Computed values

| Formula | Symmetry | Functional | Remark | Highest zone-center phonon frequency [cm-1] |
|---|---|---|---|---|
| TlBiSe2 | R-3m | PBEsol | without LO-TO splitting | 144 |